Calculated properties

When TiAuAl2 (P4/mmm) is calculated with HSE06, the elastic stiffness constant C13 is 88.71 GPa, the elastic stiffness constant C33 is 211.6 GPa, the elastic stiffness constant C44 is 78.78 GPa, the ν_VRH is 0.272, the polycrystalline P-wave velocity is 5.436 km s⁻¹ and the transverse elastic wave velocity in the polycrystal is 3.043 km s⁻¹.

When trigonal MgBeZn2O4 (P3m1) is calculated with PBEsol, the elastic stiffness constant C13 is 108.3 GPa, the elastic stiffness constant C33 is 278.4 GPa, the elastic stiffness constant C44 is 40.90 GPa and the ν_VRH is 0.432.

When trigonal Sr3S2Te (P-3m1) is calculated with PBEsol, the elastic stiffness constant C13 is 31.83 GPa, the elastic stiffness constant C33 is 75.08 GPa, the elastic stiffness constant C44 is 38.18 GPa, the ν_VRH is 0.237, the polycrystalline P-wave velocity is 4.477 km s⁻¹ and the transverse elastic wave velocity in the polycrystal is 2.628 km s⁻¹.

We ran PBEsol on NbGaF6 (P312) and found that its elastic stiffness constant C13 is 10.42 GPa, its elastic stiffness constant C33 is 21.51 GPa, its elastic stiffness constant C44 is 7.98 GPa, its ν_VRH is 0.373, its polycrystalline P-wave velocity is 2.047 km s⁻¹ and its transverse elastic wave velocity in the polycrystal is 0.920 km s⁻¹.

We ran SOGGA on hexagonal TaZr2 (P6/mmm) and found that its elastic stiffness constant C13 is 66.16 GPa, its elastic stiffness constant C33 is 288.2 GPa, its elastic stiffness constant C44 is 26.93 GPa, its ν_VRH is 0.361, its polycrystalline P-wave velocity is 4.313 km s⁻¹ and its transverse elastic wave velocity in the polycrystal is 2.009 km s⁻¹.

When tetragonal MnTlSn (I4mm) is calculated with LDA, the elastic stiffness constant C13 is 48.97 GPa, the elastic stiffness constant C33 is 62.04 GPa and the elastic stiffness constant C44 is -26.41 GPa.

We ran vdW-DF3-opt2 on hexagonal CsAgTe (P-6m2) and found that its elastic stiffness constant C13 is 10.63 GPa, its elastic stiffness constant C33 is 31.69 GPa, its elastic stiffness constant C44 is 11.89 GPa, its ν_VRH is 0.265, its polycrystalline P-wave velocity is 2.860 km s⁻¹ and its transverse elastic wave velocity in the polycrystal is 1.616 km s⁻¹.

When rhombohedral BaSrBiAsO6 (R3) is calculated with PBEsol, the elastic stiffness constant C13 is 95.32 GPa, the elastic stiffness constant C33 is 207.3 GPa, the elastic stiffness constant C44 is 27.33 GPa, the ν_VRH is 0.432, the polycrystalline P-wave velocity is 4.729 km s⁻¹ and the transverse elastic wave velocity in the polycrystal is 1.640 km s⁻¹.

We ran PBEsol on trigonal KMgTeI (P3m1) and found that its elastic stiffness constant C13 is 13.93 GPa, its elastic stiffness constant C33 is 38.23 GPa, its elastic stiffness constant C44 is 6.35 GPa, its ν_VRH is 0.328, its polycrystalline P-wave velocity is 3.039 km s⁻¹ and its transverse elastic wave velocity in the polycrystal is 1.537 km s⁻¹.

We ran PBEsol on tetragonal Y4TiAl5 (P4/mmm) and found that its elastic stiffness constant C13 is 65.27 GPa, its elastic stiffness constant C33 is 86.07 GPa, its elastic stiffness constant C44 is 70.08 GPa, its max. atomic spin moment ms is 0.591 Bohr magnetons and its ν_VRH is 0.290.

We ran PBEsol on NaAgCaSnS4 (I-4) and found that its elastic stiffness constant C13 is 37.52 GPa, its elastic stiffness constant C33 is 38.91 GPa, its elastic stiffness constant C44 is 13.21 GPa, its ν_VRH is 0.406, its polycrystalline P-wave velocity is 3.961 km s⁻¹ and its transverse elastic wave velocity in the polycrystal is 1.574 km s⁻¹.

We ran PBEsol on Mg2ZnHgS4 (P-42m) and found that its elastic stiffness constant C13 is 54.34 GPa, its elastic stiffness constant C33 is 75.97 GPa, its elastic stiffness constant C44 is 28.49 GPa, its ν_VRH is 0.354, its polycrystalline P-wave velocity is 4.665 km s⁻¹ and its transverse elastic wave velocity in the polycrystal is 2.216 km s⁻¹.

When Cd3ZnS3Se (R3m) is calculated with PBEsol, the elastic stiffness constant C13 is 44.03 GPa, the elastic stiffness constant C33 is 101.6 GPa, the elastic stiffness constant C44 is 17.31 GPa, the ν_VRH is 0.356, the polycrystalline P-wave velocity is 4.222 km s⁻¹ and the transverse elastic wave velocity in the polycrystal is 1.997 km s⁻¹.

When rhombohedral CaZnSe2 (R-3m) is calculated with SG4, the elastic stiffness constant C13 is 43.72 GPa, the elastic stiffness constant C33 is 108.4 GPa, the elastic stiffness constant C44 is 27.56 GPa, the ν_VRH is 0.325, the polycrystalline P-wave velocity is 4.442 km s⁻¹ and the transverse elastic wave velocity in the polycrystal is 2.262 km s⁻¹.

When Rb2LuScS4 (P-3m1) is calculated with PBEsol, the elastic stiffness constant C13 is 27.12 GPa, the elastic stiffness constant C33 is 96.86 GPa, the elastic stiffness constant C44 is 30.10 GPa, the ν_VRH is 0.242, the polycrystalline P-wave velocity is 4.537 km s⁻¹ and the transverse elastic wave velocity in the polycrystal is 2.647 km s⁻¹.

We ran PBEsol on trigonal Al3N2P (P31m) and found that its elastic stiffness constant C13 is 79.36 GPa, its elastic stiffness constant C33 is 269.7 GPa, its elastic stiffness constant C44 is 65.11 GPa, its ν_VRH is 0.276, its HV (empirical estimate) is 11.30 GPa and its polycrystalline P-wave velocity is 9.094 km s⁻¹.

We ran PBEsol on tetragonal VRu2Zn (P4/mmm) and found that its elastic stiffness constant C13 is 197.3 GPa, its elastic stiffness constant C33 is 293.9 GPa, its elastic stiffness constant C44 is 96.72 GPa, its ν_VRH is 0.331, its polycrystalline P-wave velocity is 6.028 km s⁻¹ and its transverse elastic wave velocity in the polycrystal is 3.027 km s⁻¹.

We ran rVV10 on Ti2V3S4Se6 (P3m1) and found that its elastic stiffness constant C13 is 17.44 GPa, its elastic stiffness constant C33 is 45.74 GPa, its elastic stiffness constant C44 is 13.84 GPa, its max. atomic spin moment ms is 1.049 Bohr magnetons and its ν_VRH is 0.242.

We ran PBEsol on Cs3KSe2 (P-4m2) and found that its elastic stiffness constant C13 is 9.33 GPa, its elastic stiffness constant C33 is 24.32 GPa, its elastic stiffness constant C44 is 4.15 GPa, its ν_VRH is 0.335, its polycrystalline P-wave velocity is 2.436 km s⁻¹ and its transverse elastic wave velocity in the polycrystal is 1.215 km s⁻¹.

When hexagonal BaAuIn (P-6m2) is calculated with LDA, the elastic stiffness constant C13 is 34.39 GPa, the elastic stiffness constant C33 is 43.88 GPa, the elastic stiffness constant C44 is 20.23 GPa, the ν_VRH is 0.338, the polycrystalline P-wave velocity is 2.884 km s⁻¹ and the transverse elastic wave velocity in the polycrystal is 1.427 km s⁻¹.

When tetragonal Na2BaSrAs2 (P-4m2) is calculated with N12, the elastic stiffness constant C13 is 14.83 GPa, the elastic stiffness constant C33 is 56.15 GPa, the elastic stiffness constant C44 is 8.53 GPa, the ν_VRH is 0.306, the polycrystalline P-wave velocity is 3.529 km s⁻¹ and the transverse elastic wave velocity in the polycrystal is 1.867 km s⁻¹.

We ran PBEsol on tetragonal Be2CuGaS4 (I-42m) and found that its elastic stiffness constant C13 is 72.28 GPa, its elastic stiffness constant C33 is 140.9 GPa, its elastic stiffness constant C44 is 65.95 GPa, its ν_VRH is 0.274, its polycrystalline P-wave velocity is 6.657 km s⁻¹ and its transverse elastic wave velocity in the polycrystal is 3.712 km s⁻¹.

When tetragonal Rb2Ca2PAs (P4mm) is calculated with PBEsol, the elastic stiffness constant C13 is 16.65 GPa, the elastic stiffness constant C33 is 38.50 GPa, the elastic stiffness constant C44 is 7.00 GPa, the ν_VRH is 0.285, the polycrystalline P-wave velocity is 3.650 km s⁻¹ and the transverse elastic wave velocity in the polycrystal is 2.001 km s⁻¹.

When rhombohedral ScAlO3 (R3c) is calculated with PBEsol, the elastic stiffness constant C13 is 99.26 GPa, the elastic stiffness constant C33 is 254.4 GPa, the elastic stiffness constant C44 is 103.8 GPa, the ν_VRH is 0.270, the polycrystalline P-wave velocity is 8.948 km s⁻¹ and the transverse elastic wave velocity in the polycrystal is 5.026 km s⁻¹. Experiment gives ScAlO3 (perovskite, Pnma) a longitudinal speed of sound of 10.08 km/s (isotropic aggregate) and a transverse speed of sound of 5.72 km/s (isotropic aggregate).

We ran PBEsol on MoCo4 (I4/m) and found that its elastic stiffness constant C13 is 207.0 GPa, its elastic stiffness constant C33 is 357.4 GPa, its elastic stiffness constant C44 is 171.2 GPa, its max. atomic spin moment ms is 0.947 Bohr magnetons, its ν_VRH is 0.293 and its polycrystalline P-wave velocity is 6.425 km s⁻¹.

When NiAuPb2 (P-3m1) is calculated with HSE06, the elastic stiffness constant C13 is 63.48 GPa, the elastic stiffness constant C33 is 136.4 GPa, the elastic stiffness constant C44 is 32.03 GPa, the ν_VRH is 0.348, the polycrystalline P-wave velocity is 2.922 km s⁻¹ and the transverse elastic wave velocity in the polycrystal is 1.411 km s⁻¹.

When tetragonal Co5Ni (P4/mmm) is calculated with PBEsol, the elastic stiffness constant C13 is 193.6 GPa, the elastic stiffness constant C33 is 340.6 GPa, the elastic stiffness constant C44 is 171.1 GPa, the max. atomic spin moment ms is 1.673 Bohr magnetons, the ν_VRH is 0.288 and the polycrystalline P-wave velocity is 6.568 km s⁻¹.

We ran PBEsol on tetragonal Rh4Fe (I4/m) (remark: not the ground state) and found that its elastic stiffness constant C13 is 195.2 GPa, its elastic stiffness constant C33 is 369.4 GPa, its elastic stiffness constant C44 is 180.9 GPa, its max. atomic spin moment ms is 2.771 Bohr magnetons, its ν_VRH is 0.270 and its polycrystalline P-wave velocity is 6.125 km s⁻¹.

We ran LDA on AsTeCl (P63mc) and found that its elastic stiffness constant C13 is 20.04 GPa, its elastic stiffness constant C33 is 42.40 GPa, its elastic stiffness constant C44 is 16.00 GPa and its ν_VRH is 0.261.

When trigonal Al3AsSb2 (P3m1) is calculated with PBEsol, the elastic stiffness constant C13 is 31.88 GPa, the elastic stiffness constant C33 is 114.0 GPa, the elastic stiffness constant C44 is 27.58 GPa, the ν_VRH is 0.272, the HV (empirical estimate) is 4.720 GPa and the polycrystalline P-wave velocity is 4.953 km s⁻¹.

When hexagonal YHBr2 (P63/mmc) is calculated with rVV10, the elastic stiffness constant C13 is 10.04 GPa, the elastic stiffness constant C33 is 35.76 GPa, the elastic stiffness constant C44 is 7.84 GPa and the ν_VRH is 0.258.

We ran PBEsol on CdSrICl3 (R3m) and found that its elastic stiffness constant C13 is 4.66 GPa, its elastic stiffness constant C33 is 6.00 GPa, its elastic stiffness constant C44 is 2.40 GPa, its ν_VRH is 0.310, its polycrystalline P-wave velocity is 2.043 km s⁻¹ and its transverse elastic wave velocity in the polycrystal is 1.072 km s⁻¹.